PbGe(PO<sub>4</sub>)<sub>2</sub> in C2/c, (20-1) slab, top layer a half layer of PbO<sub>2</sub>, then 2 O, from the bulk band edges / HSE06 hybrid DFT / ionisation energy: 8.69 eV
BaSr<sub>5</sub>O<sub>6</sub> in C2/m, (10-1) slab, top layer BaSr<sub>5</sub>O<sub>6</sub>, then BaSr<sub>5</sub>O<sub>6</sub> / r2SCAN meta-GGA / theoretical E<sub>gap</sub> at the surface: 2.91 eV